B2 Fe3 Pt1 (space group Fmm2), on the lattice of Fe3NiB2 by SevenNet-l3i5 (machine-learned potential) (remark: without LO-TO splitting) → highest-frequency Γ mode without LO–TO splitting 499 cm-1
Ag1 Au1 Pb4 (space group P4/mmm) by PET-OMAD-S (machine-learned potential) (remark: without LO-TO splitting) → highest-frequency Γ mode without LO–TO splitting 105 cm-1
As2 Cs1 Mg4 P1 (space group P4/mmm), +2% biaxial strain in the (100) plane, other dimensions held by GGA-PBEsol (remark: without LO-TO splitting) → highest-frequency Γ mode without LO–TO splitting 310 cm-1
CuAgCoBr4 (space group I-4), +3% uniaxial strain along [110], other dimensions held by HSE (remark: without LO-TO splitting) → highest-frequency Γ mode without LO–TO splitting 229 cm-1
ScLa2Ga3 (space group P4/mmm) by vdW-DF3-opt1 (remark: without LO-TO splitting) → highest-frequency Γ mode without LO–TO splitting 188 cm-1
Al1 In5 N3 P3 (space group P3m1), +1.8% shear strain between [0001] and [1-100] by GGA-PBEsol (remark: without LO-TO splitting) → highest-frequency Γ mode without LO–TO splitting 676 cm-1
Ba3 O1 S2 (space group P-3m1) by GGA-PBEsol (remark: without LO-TO splitting) → highest-frequency Γ mode without LO–TO splitting 295 cm-1
Ag2 Sr1 Zn2 (space group I4/mmm) by GGA-PBEsol (remark: without LO-TO splitting) → highest-frequency Γ mode without LO–TO splitting 184 cm-1
Ag2 Cu1 Zn1 (space group C2/m) by GGA-PBEsol (remark: without LO-TO splitting) → highest-frequency Γ mode without LO–TO splitting 208 cm-1
Al4 As3 In3 P4 (space group R3m), at 1 GPa by GGA-PBEsol (remark: without LO-TO splitting) → highest-frequency Γ mode without LO–TO splitting 450 cm-1
C1 La1 Lu1 N2 O2 (space group P3m1) by GGA-PBEsol (remark: without LO-TO splitting) → highest-frequency Γ mode without LO–TO splitting 2113 cm-1
Bi2 Li3 Sc1 (space group P-3m1), on the lattice of Li3TbBi2 by r²SCAN (remark: without LO-TO splitting) → highest-frequency Γ mode without LO–TO splitting 355 cm-1